Computed values

transition-state theory on r²SCAN+rVV10 (no better than guessing on published processes) gives the initial uptake of HfI4 after the inhibitor butanal (100 Pa; a layer with a one-molecule gap in each cell wherever it stays) on bare W(110) surface relative to amorphous SiO2 with 4.1 OH nm⁻² (precursor at 10 Pa) (remark: this method missed its lab check on sticking probabilities; first steps on ideal surfaces, not a film's selectivity; one patch of a glass that a learned potential made; the reference surface relaxed to a lower form; the slab has a lower form; this approach missed its lab check on selectivity; uptake on W(110) may be too low) a log10 of the W(110)/SiO2 uptake rate ratio at 150 °C of 0.0.